Computed values

At the rev-vdW-DF2 level, C adatom overlayer on Ir(111) (surface cell area 1.03 nm²) (remark: a forced packing, past saturation; lies above a mixture of thinner and denser layers in rev-vdW-DF2) shows a mean formation energy per adsorbate (13.6 per nm², against CH4(g) and H2(g)) of 2.91 eV. At the RPBE//rev-vdW-DF2 level, a layer of adsorbed CHC on the Si-terminated IrSi(011) slab (axes labelled so that b < a < c) (surface cell area 1.57 nm²) (remark: not checked against measurements; lies above a mixture of thinner and denser layers in rev-vdW-DF2) shows a mean formation energy per adsorbate (8.9 per nm², against CH4(g) and H2(g)) of 4.35 eV. At the RPBE//rev-vdW-DF2 level, an adlayer of dmap on Cu(111) (1.41 nm² cell, dmap: 1-dimethylamino-2-propoxide) (remark: not checked against measurements; the surface itself rearranges; a forced packing, past saturation) shows a mean formation energy per adsorbate (5.7 per nm², against CH4(g), H2O(g), NH3(g) and H2(g)) of 8.77 eV. According to optB88-vdW//rev-vdW-DF2, Al/Ir-terminated IrAl(110) with an adlayer of Cl atoms (surface cell area 1.02 nm²) (remark: not checked against measurements; the surface itself rearranges) has a mean formation energy per adsorbate (9.8 per nm², against Cl2(g)) of -1.72 eV. At the optB88-vdW//rev-vdW-DF2 level, an adlayer of CH3O on Ru(0001) (1.02 nm² cell) shows a mean formation energy per adsorbate (8.8 per nm², against CH4(g), H2O(g) and H2(g)) of 0.61 eV, a mean formation energy per adsorbate (9.8 per nm², against CH4(g), H2O(g) and H2(g)) of 0.75 eV, a mean formation energy per adsorbate (10.8 per nm², against CH4(g), H2O(g) and H2(g)) of 0.93 eV and a mean formation energy per adsorbate (11.8 per nm², against CH4(g), H2O(g) and H2(g)) of 1.09 eV. According to optB88-vdW//rev-vdW-DF2, atomic oxygen on the Si-terminated (011) face of RhSi with the MnP structure (lattice axes b < a < c) (surface cell area 1.58 nm²) (remark: not checked against measurements; the surface itself rearranges; lies above a mixture of thinner and denser layers in rev-vdW-DF2; may be far too high, as forms that rebuild the surface were set aside) has a mean formation energy per adsorbate (13.3 per nm², against O2(g)) of -2.58 eV. According to optB88-vdW//rev-vdW-DF2, atomic C adsorbed on Al-terminated γ-TiAl(110) (surface cell area 1.37 nm²) (remark: not checked against measurements; a forced packing, past saturation) has a mean formation energy per adsorbate (12.4 per nm², against CH4(g) and H2(g)) of 1.97 eV. According to optB88-vdW//rev-vdW-DF2, atomic N overlayer on the Si-terminated (112) plane of WSi2 with tetragonal crystal structure (surface cell area 1.24 nm²) (remark: not checked against measurements; the surface itself rearranges; may be far too high, as forms that rebuild the surface were set aside) has a mean formation energy per adsorbate (12.1 per nm², against N2(g)) of -0.77 eV and a mean formation energy per adsorbate (12.9 per nm², against N2(g)) of -0.72 eV. According to rev-vdW-DF2, N-terminated ε-TaN(10-11) with an adsorbed layer of CH3O (surface cell area 1.12 nm²) (remark: not checked against measurements; the surface itself rearranges; a forced packing, past saturation) has a mean formation energy per adsorbate (11.6 per nm², against CH4(g), H2O(g) and H2(g)) of 0.05 eV and a mean formation energy per adsorbate (12.5 per nm², against CH4(g), H2O(g) and H2(g)) of 0.32 eV. At the RPBE//rev-vdW-DF2 level, an adlayer of N(CH3)2 on the Si-terminated (111) surface of NiSi2 (surface cell area 1.15 nm²) (remark: not checked against measurements) shows a mean formation energy per adsorbate (0.9 per nm², against CH4(g), NH3(g) and H2(g)) of 1.89 eV, a mean formation energy per adsorbate (1.7 per nm², against CH4(g), NH3(g) and H2(g)) of 1.88 eV, a mean formation energy per adsorbate (2.6 per nm², against CH4(g), NH3(g) and H2(g)) of 1.90 eV, a mean formation energy per adsorbate (3.5 per nm², against CH4(g), NH3(g) and H2(g)) of 2.01 eV, a mean formation energy per adsorbate (4.3 per nm², against CH4(g), NH3(g) and H2(g)) of 2.23 eV and a mean formation energy per adsorbate (5.2 per nm², against CH4(g), NH3(g) and H2(g)) of 2.57 eV. According to r2SCAN+rVV10//rev-vdW-DF2, molybdenum adatoms on the (321) face of molybdenum (surface cell area 1.11 nm²) (remark: not checked against measurements; lies above a mixture of thinner and denser layers in rev-vdW-DF2) has a mean formation energy per adsorbate (3.6 per nm², against Mo(s)) of 0.11 eV, a mean formation energy per adsorbate (7.2 per nm², against Mo(s)) of 0.04 eV, a mean formation energy per adsorbate (9.0 per nm², against Mo(s)) of 0.05 eV and a mean formation energy per adsorbate (12.6 per nm², against Mo(s)) of 0.03 eV. At the rev-vdW-DF2 level, NiAl(110) (Al/Ni termination) with a cyclopentadienyl adlayer (surface cell area 1.64 nm²) (remark: not checked against measurements; a forced packing, past saturation) shows a mean formation energy per adsorbate (6.1 per nm², against CH4(g) and H2(g)) of 6.71 eV. At the r2SCAN+rVV10//rev-vdW-DF2 level, a layer of adsorbed CN on the Si-terminated PtSi(011) slab (axes labelled so that b < a < c) (surface cell area 1.58 nm²) (remark: not checked against measurements; the surface itself rearranges; at best metastable in rev-vdW-DF2; a forced packing, past saturation; may be far too high, as forms that rebuild the surface were set aside) shows a mean formation energy per adsorbate (11.4 per nm², against CH4(g), NH3(g) and H2(g)) of 3.59 eV. According to optB88-vdW//rev-vdW-DF2, an adlayer of acac on Ni-terminated δ-Ni2Si(100) (axes b < a < c) (1.05 nm² cell, acac: acetylacetonate) (remark: not checked against measurements) has a mean formation energy per adsorbate (1.0 per nm², against CH4(g), H2O(g) and H2(g)) of 3.93 eV, a mean formation energy per adsorbate (1.9 per nm², against CH4(g), H2O(g) and H2(g)) of 3.82 eV, a mean formation energy per adsorbate (2.9 per nm², against CH4(g), H2O(g) and H2(g)) of 4.00 eV and a mean formation energy per adsorbate (3.8 per nm², against CH4(g), H2O(g) and H2(g)) of 4.26 eV. According to rev-vdW-DF2, an adlayer of CH3O on the Si-terminated (110) surface of Mo3Si (surface cell area 1.35 nm²) (remark: not checked against measurements; the surface itself rearranges) has a mean formation energy per adsorbate (11.8 per nm², against CH4(g), H2O(g) and H2(g)) of 0.78 eV. At the RPBE//rev-vdW-DF2 level, an adlayer of SiCl on the Si-terminated (10-12) surface of NbSi2 (surface cell area 1.53 nm²) (remark: not checked against measurements; the surface itself rearranges; at best metastable in rev-vdW-DF2) shows a mean formation energy per adsorbate (11.1 per nm², against SiH4(g), HCl(g) and H2(g)) of -0.23 eV. According to rev-vdW-DF2, an adlayer of Cp on Mo/N-terminated β-Mo2N(001) (surface cell area 1.62 nm²) (remark: not checked against measurements) has a mean formation energy per adsorbate (0.6 per nm², against CH4(g) and H2(g)) of 3.81 eV, a mean formation energy per adsorbate (1.2 per nm², against CH4(g) and H2(g)) of 3.83 eV, a mean formation energy per adsorbate (1.9 per nm², against CH4(g) and H2(g)) of 3.84 eV, a mean formation energy per adsorbate (2.5 per nm², against CH4(g) and H2(g)) of 4.01 eV, a mean formation energy per adsorbate (3.1 per nm², against CH4(g) and H2(g)) of 4.15 eV and a mean formation energy per adsorbate (3.7 per nm², against CH4(g) and H2(g)) of 4.27 eV. According to r2SCAN+rVV10//rev-vdW-DF2, an adlayer of atomic Mo on Mo/Si-terminated tetragonal MoSi2(110) (surface cell area 1.25 nm²) (remark: not checked against measurements; at best metastable in rev-vdW-DF2) has a mean formation energy per adsorbate (17.6 per nm², against Mo(s)) of 0.82 eV. At the optB88-vdW//rev-vdW-DF2 level, an adlayer of atomic Si on Si/Ti-terminated C54-TiSi2(131) (axes a < b < c) (surface cell area 1.11 nm²) (remark: not checked against measurements; lies above a mixture of thinner and denser layers in rev-vdW-DF2) shows a mean formation energy per adsorbate (3.6 per nm², against SiH4(g) and H2(g)) of -0.46 eV and a mean formation energy per adsorbate (5.4 per nm², against SiH4(g) and H2(g)) of -0.34 eV. According to optB88-vdW//rev-vdW-DF2, an adlayer of Cp on Al-terminated θ-CuAl2(001) (surface cell area 1.83 nm²) (remark: not checked against measurements; lies above a mixture of thinner and denser layers in rev-vdW-DF2) has a mean formation energy per adsorbate (3.3 per nm², against CH4(g) and H2(g)) of 5.15 eV. At the rev-vdW-DF2 level, a layer of H adatoms on Si-terminated ZrSi2(021) (lattice parameters c < a < b) (surface cell area 0.92 nm²) (remark: not checked against measurements; the surface itself rearranges) shows a mean formation energy per adsorbate (10.9 per nm², against H2(g)) of -0.22 eV, a mean formation energy per adsorbate (15.3 per nm², against H2(g)) of -0.16 eV and a mean formation energy per adsorbate (22.9 per nm², against H2(g)) of -0.06 eV. At the optB88-vdW//rev-vdW-DF2 level, CH3O adlayer on the Co(0001) surface (surface cell area 0.85 nm²) (remark: not checked against measurements) shows a mean formation energy per adsorbate (1.2 per nm², against CH4(g), H2O(g) and H2(g)) of 0.26 eV, a mean formation energy per adsorbate (2.4 per nm², against CH4(g), H2O(g) and H2(g)) of 0.32 eV, a mean formation energy per adsorbate (3.5 per nm², against CH4(g), H2O(g) and H2(g)) of 0.34 eV, a mean formation energy per adsorbate (4.7 per nm², against CH4(g), H2O(g) and H2(g)) of 0.38 eV, a mean formation energy per adsorbate (5.9 per nm², against CH4(g), H2O(g) and H2(g)) of 0.43 eV and a mean formation energy per adsorbate (7.1 per nm², against CH4(g), H2O(g) and H2(g)) of 0.46 eV. At the RPBE//rev-vdW-DF2 level, Al(CH3) adlayer on the Rh(211) surface (surface cell area 1.07 nm²) (remark: not checked against measurements) shows a mean formation energy per adsorbate (0.9 per nm², against Al(s), CH4(g) and H2(g)) of -1.48 eV, a mean formation energy per adsorbate (3.7 per nm², against Al(s), CH4(g) and H2(g)) of -1.40 eV, a mean formation energy per adsorbate (5.6 per nm², against Al(s), CH4(g) and H2(g)) of -1.18 eV, a mean formation energy per adsorbate (7.5 per nm², against Al(s), CH4(g) and H2(g)) of -0.96 eV, a mean formation energy per adsorbate (8.4 per nm², against Al(s), CH4(g) and H2(g)) of -0.88 eV and a mean formation energy per adsorbate (9.4 per nm², against Al(s), CH4(g) and H2(g)) of -0.76 eV. According to r2SCAN+rVV10//rev-vdW-DF2, atomic fluorine adsorbed as a layer on Al-terminated Al3Ta(110) (surface cell area 1.4 nm²) (remark: not checked against measurements; the surface itself rearranges; at best metastable in rev-vdW-DF2; lies above a mixture of thinner and denser layers in rev-vdW-DF2; may be far too high, as forms that rebuild the surface were set aside) has a mean formation energy per adsorbate (17.2 per nm², against F2(g)) of -4.48 eV. At the r2SCAN+rVV10//rev-vdW-DF2 level, an adlayer of SiH3 on Si-terminated TiSi(210) (axes b < c < a) (0.97 nm² cell) (remark: not checked against measurements; at best metastable in rev-vdW-DF2) shows a mean formation energy per adsorbate (7.2 per nm², against SiH4(g) and H2(g)) of -0.61 eV. At the optB88-vdW//rev-vdW-DF2 level, Al(CH3) on CoAl(110) with mixed Al/Co termination (surface cell area 0.91 nm²) (remark: not checked against measurements; the program warned about an electronic state) shows a mean formation energy per adsorbate (5.5 per nm², against Al(s), CH4(g) and H2(g)) of -1.08 eV. At the rev-vdW-DF2 level, an adlayer of OH on the Si-terminated (10-12) surface of TaSi2 (surface cell area 1.53 nm²) (remark: not checked against measurements; the surface itself rearranges) shows a mean formation energy per adsorbate (3.9 per nm², against H2O(g) and H2(g)) of -1.11 eV, a mean formation energy per adsorbate (5.9 per nm², against H2O(g) and H2(g)) of -1.11 eV, a mean formation energy per adsorbate (7.9 per nm², against H2O(g) and H2(g)) of -1.08 eV, a mean formation energy per adsorbate (9.8 per nm², against H2O(g) and H2(g)) of -1.04 eV and a mean formation energy per adsorbate (11.8 per nm², against H2O(g) and H2(g)) of -1.03 eV. According to RPBE//rev-vdW-DF2, tungsten adatoms on the (110) face of tungsten (surface cell area 1.14 nm²) (remark: not checked against measurements; a forced packing, past saturation) has a mean formation energy per adsorbate (15.8 per nm², against W(s)) of 0.62 eV. According to rev-vdW-DF2, an adlayer of atomic Br on Hf/N-terminated HfN(100) (1.03 nm² cell) (remark: not checked against measurements; the program warned about an electronic state) has a mean formation energy per adsorbate (1.0 per nm², against Br2(g)) of -3.02 eV, a mean formation energy per adsorbate (1.9 per nm², against Br2(g)) of -2.96 eV, a mean formation energy per adsorbate (3.9 per nm², against Br2(g)) of -2.87 eV, a mean formation energy per adsorbate (4.9 per nm², against Br2(g)) of -2.84 eV, a mean formation energy per adsorbate (5.8 per nm², against Br2(g)) of -2.72 eV and a mean formation energy per adsorbate (7.8 per nm², against Br2(g)) of -2.62 eV. At the optB88-vdW//rev-vdW-DF2 level, an adlayer of atomic Ru on Ru/Si-terminated CsCl-type RuSi(110) (surface cell area 0.97 nm²) (remark: not checked against measurements; the surface itself rearranges; lies above a mixture of thinner and denser layers in rev-vdW-DF2; the program warned about an electronic state) shows a mean formation energy per adsorbate (10.3 per nm², against Ru(s)) of 1.03 eV. At the optB88-vdW//rev-vdW-DF2 level, P adatom overlayer on Ni(111) (surface cell area 0.85 nm²) (remark: not checked against measurements) shows a mean formation energy per adsorbate (1.2 per nm², against PH3(g) and H2(g)) of -1.59 eV, a mean formation energy per adsorbate (4.7 per nm², against PH3(g) and H2(g)) of -1.57 eV, a mean formation energy per adsorbate (7.1 per nm², against PH3(g) and H2(g)) of -1.46 eV, a mean formation energy per adsorbate (9.4 per nm², against PH3(g) and H2(g)) of -1.31 eV, a mean formation energy per adsorbate (11.8 per nm², against PH3(g) and H2(g)) of -1.17 eV and a mean formation energy per adsorbate (14.2 per nm², against PH3(g) and H2(g)) of -0.99 eV. At the r2SCAN+rVV10//rev-vdW-DF2 level, the iodine adatom layer on (010)-oriented ScSi with Sc/Si surface termination (axes chosen so that c < a < b) (surface cell area 1.16 nm²) (remark: not checked against measurements; the program warned about an electronic state) shows a mean formation energy per adsorbate (0.9 per nm², against I2(g)) of -2.95 eV, a mean formation energy per adsorbate (1.7 per nm², against I2(g)) of -2.90 eV, a mean formation energy per adsorbate (2.6 per nm², against I2(g)) of -2.84 eV, a mean formation energy per adsorbate (3.4 per nm², against I2(g)) of -2.81 eV, a mean formation energy per adsorbate (4.3 per nm², against I2(g)) of -2.70 eV and a mean formation energy per adsorbate (5.2 per nm², against I2(g)) of -2.61 eV.